Computed values

According to GW (G0W0 from PBE), WCl$_6$ (space group Im$\bar{3}$m, cubic) (+1% equibiaxial strain in (001)) has a calculated bandgap of 3.94 eV.
At the DFT (PBE) level, YMoSe$_3$ (space group P3m1, trigonal) (+3.6% (0001) biaxial strain, out-of-plane dimension fixed) shows a calculated bandgap of 0.00 eV.